DFT results

| crystal | system | method | remark | result |
|---|---|---|---|---|
| silicon dangling bond with two N neighbors and one O neighbor, near the interface between Si(001) and Si2N2O | 3.4 Å into the amorphous Si2N2O from interface 2, total charge 0, reaction: Si-H + H′2 → Si-H′ + HH′ | DFT-r2SCAN | one path at one site in one model; not checked against measurements | initial-state energy EIS referenced to the isolated neutral passivated dangling bond and H2(g) 0.31 eV; energy of the transition state with respect to a lone neutral passivated site and a free H2 molecule 2.64 eV; energy of the reaction end point, taking the isolated charge-neutral passivated site plus H2(g) as zero 0.31 eV |
| N3≡Si• dangling bond near the Si3N4/Al0.25Ga0.75N polar-face interfaces | 5.1 Å into the amorphous Si3N4 from interface 2, the N face, (000-1), of Al0.25Ga0.75N against Si3N4, total charge 0, reaction: Si-H + H′2 → Si-H′ + HH′ | RPBE | one path at one site in one model; not checked against measurements | initial-state energy EIS referenced to the isolated neutral passivated dangling bond and H2(g) 0.84 eV; energy of the transition state with respect to a lone neutral passivated site and a free H2 molecule 2.98 eV |
| an O dangling bond (backed by one Si) near the interface of SiO2 on Si(001) | 3.8 Å into the amorphous SiO2 from interface 1, total charge 0, reaction: O-H + H′2 → O-H′ + HH′ | HISS | one path at one site in one model; the reactants have a lower arrangement; the same calculation in HSE06 missed its lab check | initial-state energy EIS referenced to the isolated neutral passivated dangling bond and H2(g) 0.11 eV |
| C dangling bond with three Si back bonds near the interface of SiO2 on 4H-SiC{0001} polar faces | 0.8 Å into the 4H-SiC from interface 2, the C face, (000-1), of 4H-SiC against SiO2, total charge 0, reaction: C-H + H′2 → C-H′ + HH′ | HISS | one path at one site in one model; the same calculation in HSE06 missed its lab check | initial-state energy EIS referenced to the isolated neutral passivated dangling bond and H2(g) 0.02 eV; energy of the transition state with respect to a lone neutral passivated site and a free H2 molecule 3.55 eV; energy of the reaction end point, taking the isolated charge-neutral passivated site plus H2(g) as zero 0.02 eV |
| Si2N• center near the Si4O5N2/Si(001) interface | 3.7 Å into the amorphous Si4O5N2 from interface 2, total charge 0, reaction: N-H + H′2 → N-H′ + HH′ | RPBE | one path at one site in one model; not checked against measurements | initial-state energy EIS referenced to the isolated neutral passivated dangling bond and H2(g) 0.12 eV; energy of the transition state with respect to a lone neutral passivated site and a free H2 molecule 3.40 eV; energy of the reaction end point, taking the isolated charge-neutral passivated site plus H2(g) as zero 0.38 eV |
| an N dangling bond (backed by two Si and one Ga) near the interface of Si3N4 on the polar faces of GaN | 1.5 Å into the amorphous Si3N4 from interface 1, the Ga face, (0001), of GaN against Si3N4, total charge 0, reaction: N-H + H′2 → N-H′ + HH′ | DFT-HSE06 | one path at one site in one model; not checked against measurements | initial-state energy EIS referenced to the isolated neutral passivated dangling bond and H2(g) 0.87 eV; energy of the transition state with respect to a lone neutral passivated site and a free H2 molecule 2.34 eV; energy of the reaction end point, taking the isolated charge-neutral passivated site plus H2(g) as zero 0.87 eV |